Computed values

At the r²SCAN+D4 level, Ga<sub>6</sub>AlAs<sub>7</sub> (R3m) (remark: doubtful: it includes the strain energy of another functional's geometry) shows an energy of formation of -0.47 eV/atom.
According to RPA@r²SCAN, Pd<sub>2</sub>InTi (P4/mmm) has an energy of formation of -0.63 eV/atom.
According to r²SCAN, Pb<sub>3</sub>MoO<sub>6</sub> (R-3) has an energy of formation of -1.58 eV/atom.
At the rev-vdW-DF2 level, Nb5MoCN5 (P3m1) (remark: doubtful: it includes the strain energy of another functional's geometry) shows an energy of formation of -1.05 eV/atom.
According to PBEsol, In<sub>3</sub>AsSb<sub>2</sub> (P6<sub>3</sub>mc) has an energy of formation of -0.08 eV/atom.
According to r²SCAN, CdZn<sub>4</sub>Se<sub>4</sub>Te (R3m) has an energy of formation of -0.73 eV/atom.
According to r²SCAN, ScRhAu<sub>2</sub> (P4/mmm) has an energy of formation of -0.74 eV/atom.
At the r²SCAN level, Ca<sub>2</sub>HfZrSb<sub>3</sub>P (Pm) shows an energy of formation of -1.05 eV/atom.
As measured, MgTiO3 (R-3) has a formation enthalpy of -1576.2 kJ/mol. According to r²SCAN, MgTiO<sub>3</sub> (Cmcm) has an energy of formation of -3.11 eV/atom.
According to r²SCAN, CsHS<sub>3</sub> (P2<sub>1</sub>) has an energy of formation of -0.58 eV/atom.
At the PET-OMat-S (machine-learned potential) level, In<sub>2</sub>Ga<sub>2</sub>SbAs<sub>3</sub> (P3m1) shows an energy of formation of -0.21 eV/atom.
According to HSE06, RhNi<sub>2</sub>Al<sub>3</sub> (P-3m1) has an energy of formation of -0.88 eV/atom.
At the MS1 level, In<sub>6</sub>PBi<sub>4</sub>Sb (P3m1) shows an energy of formation of -0.01 eV/atom.
According to LDA, Ru<sub>4</sub>C<sub>2</sub>SSe (P-6m2) has an energy of formation of 0.29 eV/atom.
At the PET-OMat-S (machine-learned potential) level, HfTaAl<sub>2</sub> (P4/mmm) shows an energy of formation of -0.27 eV/atom.
At the HSE06 level, Fr<sub>6</sub>O<sub>2</sub>IBr (P-6m2) shows an energy of formation of -1.27 eV/atom.